First-principles data

At the PBEsol on HSE06 geometries level, a substitutional Hf impurity at the Al site paired with a substitutional Ca impurity at the Al site in AlN (aluminum nitride) (charge +1, spin 1/2, about C1 symmetry, nucleus: Al with 4 N at 1.85 to 1.90 Å, 1.9 Å from the atom with the most spin, the lower in isotropic coupling's size of 2 such) shows a ²⁷Al quadrupolar coupling constant of 4.68 MHz and a net spin within the atom's Voronoi cell of -0.002 electrons.